r2SCAN predicts that a (100)-oriented orthorhombic Zn4CuRhLa2 surface in Amm2 (a half-occupied layer of Zn termination above LaCu and, on the other side, a half-occupied layer of Zn termination above Zn and LaRh) has a mean surface excess energy per unit area of 1.19 J/m2 and a tensile surface stress averaged over both faces and all in-plane directions of 0.4 N/m.
r2SCAN gives the (110) surface of Hf7ZrO16 in P1 (ending in 4 O over 2 O and 2 Hf and, on the other side, ending in 4 O over 2 O and HfZr) a mean surface excess energy per unit area of 1.78 J/m2, a position of filled surface states above the valence band edge of 0.48 eV, an energy separation of unfilled surface states below the conduction-band bottom of 0.13 eV and a tensile surface stress averaged over both faces and all in-plane directions of -0.7 N/m.
r2SCAN predicts that a (111)-oriented orthorhombic Pt2K3O4 surface in Cmcm (K termination above O and, on the other side, K termination above PtO2) has a mean surface excess energy per unit area of 0.64 J/m2 and a tensile surface stress averaged over both faces and all in-plane directions of 0.5 N/m.
r2SCAN predicts that a (010)-oriented orthorhombic Au2Y7Te2 surface in Imm2 (Y termination above Y and Y and, on the other side, YTe2 termination above Y) has a mean surface excess energy per unit area of 0.83 J/m2 and a tensile surface stress averaged over both faces and all in-plane directions of 0.9 N/m.
r2SCAN gives the (10-11) surface of Tb3Co11B4 in P6/mmm (ending in TbCo3B over Co and, on the other side, ending in Co over TbCo2B2) a mean surface excess energy per unit area of 2.33 J/m2 and a tensile surface stress averaged over both faces and all in-plane directions of 1.7 N/m.
r2SCAN predicts that a (010)-oriented orthorhombic Zn10LaSr surface in Pmmm (a half-occupied layer of Zn termination above LaZn3 and, on the other side, a half-occupied layer of Zn termination above SrZn3) has a mean surface excess energy per unit area of 1.11 J/m2 and a tensile surface stress averaged over both faces and all in-plane directions of 0.5 N/m.
r2SCAN+rVV10 gives the (100) surface of CrW2Te2Se4 in Pc (ending in Te over Cr and, on the other side, ending in Se over W, Se and Se) a mean surface excess energy per unit area of 0.19 J/m2, a work of cleavage of 23.4 meV/Å^2 and a tensile surface stress averaged over both faces and all in-plane directions of 0.0 N/m.
r2SCAN predicts that a (10-11)-oriented rhombohedral AlTi2N surface in R3m (Al termination above Ti and, on the other side, N termination above Ti) has a mean surface excess energy per unit area of 2.44 J/m2 and a tensile surface stress averaged over both faces and all in-plane directions of 0.4 N/m.